DFT results

Calculations on gaseous MoOBr (10 Pa in 100 Pa of N2) with unimolecular rate theory on r²SCAN-D4//PBE0-D3(BJ) (remark: the same calculation in ωB97M-V missed its lab check on main-group rates) yield a log10 of the upper limit to the total single-step unimolecular decomposition rate in s⁻¹ at 100 °C of -46.0, a log10 of the upper limit to the total single-step unimolecular decomposition rate in s⁻¹ at 200 °C of -34.3, a log10 of the upper limit to the total single-step unimolecular decomposition rate in s⁻¹ at 300 °C of -26.7 and a log10 of the upper limit to the total single-step unimolecular decomposition rate in s⁻¹ at 400 °C of -21.3. With unimolecular rate theory on PBE0-D3(BJ), we obtain for gaseous Al(MeCp)I2 (10 Pa in 100 Pa of N2) (remark: the same calculation in ωB97M-V missed its lab check on main-group rates) a log10 of the upper limit to the total single-step unimolecular decomposition rate in s⁻¹ at 100 °C of -16.4, a log10 of the upper limit to the total single-step unimolecular decomposition rate in s⁻¹ at 200 °C of -10.3, a log10 of the upper limit to the total single-step unimolecular decomposition rate in s⁻¹ at 300 °C of -6.2, a log10 of the upper limit to the total single-step unimolecular decomposition rate in s⁻¹ at 400 °C of -3.4 and a minimum possible temperature for the overall single-step unimolecular decomposition rate to reach 0.01 s⁻¹ of 455 °C. With unimolecular rate theory on PBE0-D3(BJ), we obtain for gaseous CH2CHCHCCCH2 (10 Pa in 100 Pa of N2) (remark: the same calculation in ωB97M-V missed its lab check on main-group rates; faster routes may be missing) a log10 of the upper limit to the total single-step unimolecular decomposition rate in s⁻¹ at 100 °C of -32.2, a log10 of the upper limit to the total single-step unimolecular decomposition rate in s⁻¹ at 200 °C of -21.7, a log10 of the upper limit to the total single-step unimolecular decomposition rate in s⁻¹ at 300 °C of -14.9, a log10 of the upper limit to the total single-step unimolecular decomposition rate in s⁻¹ at 400 °C of -10.1 and a minimum possible temperature for the overall single-step unimolecular decomposition rate to reach 0.01 s⁻¹ of 675 °C. Calculations on gaseous CH2CHCCH (10 Pa in 100 Pa of N2) with unimolecular rate theory on r²SCAN-D4//PBE0-D3(BJ) (remark: the same calculation in ωB97M-V missed its lab check on main-group rates; faster routes may be missing) yield a log10 of the upper limit to the total single-step unimolecular decomposition rate in s⁻¹ at 100 °C of -35.9, a log10 of the upper limit to the total single-step unimolecular decomposition rate in s⁻¹ at 200 °C of -24.7, a log10 of the upper limit to the total single-step unimolecular decomposition rate in s⁻¹ at 300 °C of -17.4, a log10 of the upper limit to the total single-step unimolecular decomposition rate in s⁻¹ at 400 °C of -12.3 and a minimum possible temperature for the overall single-step unimolecular decomposition rate to reach 0.01 s⁻¹ of 790 °C. With unimolecular rate theory on PBE0-D3(BJ), we obtain for gaseous AlI (10 Pa in 100 Pa of N2) (remark: the same calculation in ωB97M-V missed its lab check on main-group rates) a log10 of the upper limit to the total single-step unimolecular decomposition rate in s⁻¹ at 100 °C of -42.1, a log10 of the upper limit to the total single-step unimolecular decomposition rate in s⁻¹ at 200 °C of -31.8, a log10 of the upper limit to the total single-step unimolecular decomposition rate in s⁻¹ at 300 °C of -25.1 and a log10 of the upper limit to the total single-step unimolecular decomposition rate in s⁻¹ at 400 °C of -20.4. Calculations on gaseous NbBr5 (10 Pa in 100 Pa of N2) with unimolecular rate theory on PBE0-D3(BJ) (remark: the same calculation in ωB97M-V missed its lab check on main-group rates) yield a log10 of the upper limit to the total single-step unimolecular decomposition rate in s⁻¹ at 100 °C of -12.3, a log10 of the upper limit to the total single-step unimolecular decomposition rate in s⁻¹ at 200 °C of -6.2, a log10 of the upper limit to the total single-step unimolecular decomposition rate in s⁻¹ at 300 °C of -2.6, a log10 of the upper limit to the total single-step unimolecular decomposition rate in s⁻¹ at 400 °C of -0.3 and a minimum possible temperature for the overall single-step unimolecular decomposition rate to reach 0.01 s⁻¹ of 325 °C. Calculations on gaseous cyclo[C(CH3)(SiI3)CHCHCHCH] (10 Pa in 100 Pa of N2) with unimolecular rate theory on ωB97M(2)//PBE0-D3(BJ) (remark: the same calculation in ωB97M-V missed its lab check on main-group rates; faster routes may be missing) yield a log10 of the upper limit to the total single-step unimolecular decomposition rate in s⁻¹ at 100 °C of -18.3, a log10 of the upper limit to the total single-step unimolecular decomposition rate in s⁻¹ at 200 °C of -10.0, a log10 of the upper limit to the total single-step unimolecular decomposition rate in s⁻¹ at 300 °C of -4.7, a log10 of the upper limit to the total single-step unimolecular decomposition rate in s⁻¹ at 400 °C of -0.9 and a minimum possible temperature for the overall single-step unimolecular decomposition rate to reach 0.01 s⁻¹ of 365 °C. Calculations on gaseous cyclo[C(CH2CH3)CH2CH2CH2CH2CH] (10 Pa in 100 Pa of N2) with unimolecular rate theory on CCSD(T)//PBE0-D3(BJ) (remark: the same calculation in ωB97M-V missed its lab check on main-group rates; faster routes may be missing) yield a log10 of the upper limit to the total single-step unimolecular decomposition rate in s⁻¹ at 100 °C of -23.7, a log10 of the upper limit to the total single-step unimolecular decomposition rate in s⁻¹ at 200 °C of -15.5, a log10 of the upper limit to the total single-step unimolecular decomposition rate in s⁻¹ at 300 °C of -9.6, a log10 of the upper limit to the total single-step unimolecular decomposition rate in s⁻¹ at 400 °C of -5.3 and a minimum possible temperature for the overall single-step unimolecular decomposition rate to reach 0.01 s⁻¹ of 505 °C. Calculations on gaseous CHCCCH (10 Pa in 100 Pa of N2) with unimolecular rate theory on ωB97M(2)//PBE0-D3(BJ) (remark: the same calculation in ωB97M-V missed its lab check on main-group rates; faster routes may be missing) yield a log10 of the upper limit to the total single-step unimolecular decomposition rate in s⁻¹ at 100 °C of -60.7, a log10 of the upper limit to the total single-step unimolecular decomposition rate in s⁻¹ at 200 °C of -44.2, a log10 of the upper limit to the total single-step unimolecular decomposition rate in s⁻¹ at 300 °C of -33.4 and a log10 of the upper limit to the total single-step unimolecular decomposition rate in s⁻¹ at 400 °C of -25.9. Calculations on gaseous Al(iPr-amd)Cl2 (10 Pa in 100 Pa of N2, iPr-amd: N,N'-diisopropylacetamidinate) with unimolecular rate theory on ωB97M-V//PBE0-D3(BJ) (remark: this method missed its lab check on main-group rates) yield a log10 of the upper limit to the total single-step unimolecular decomposition rate in s⁻¹ at 100 °C of -22.5, a log10 of the upper limit to the total single-step unimolecular decomposition rate in s⁻¹ at 200 °C of -14.1, a log10 of the upper limit to the total single-step unimolecular decomposition rate in s⁻¹ at 300 °C of -8.1, a log10 of the upper limit to the total single-step unimolecular decomposition rate in s⁻¹ at 400 °C of -3.9 and a minimum possible temperature for the overall single-step unimolecular decomposition rate to reach 0.01 s⁻¹ of 455 °C. With unimolecular rate theory on CCSD(T)//PBE0-D3(BJ), we obtain for gaseous TaCl5 (10 Pa in 100 Pa of N2) (remark: the same calculation in ωB97M-V missed its lab check on main-group rates) a log10 of the upper limit to the total single-step unimolecular decomposition rate in s⁻¹ at 100 °C of -30.9, a log10 of the upper limit to the total single-step unimolecular decomposition rate in s⁻¹ at 200 °C of -20.7, a log10 of the upper limit to the total single-step unimolecular decomposition rate in s⁻¹ at 300 °C of -14.1, a log10 of the upper limit to the total single-step unimolecular decomposition rate in s⁻¹ at 400 °C of -9.5 and a minimum possible temperature for the overall single-step unimolecular decomposition rate to reach 0.01 s⁻¹ of 705 °C. Calculations on gaseous Al(C2H5)2(hfac) (10 Pa in 100 Pa of N2, hfac: hexafluoroacetylacetonate) with unimolecular rate theory on ωB97M(2)//PBE0-D3(BJ) (remark: the same calculation in ωB97M-V missed its lab check on main-group rates; faster routes may be missing) yield a log10 of the upper limit to the total single-step unimolecular decomposition rate in s⁻¹ at 100 °C of -13.9, a log10 of the upper limit to the total single-step unimolecular decomposition rate in s⁻¹ at 200 °C of -6.7, a log10 of the upper limit to the total single-step unimolecular decomposition rate in s⁻¹ at 300 °C of -2.0, a log10 of the upper limit to the total single-step unimolecular decomposition rate in s⁻¹ at 400 °C of 1.3 and a minimum possible temperature for the overall single-step unimolecular decomposition rate to reach 0.01 s⁻¹ of 300 °C.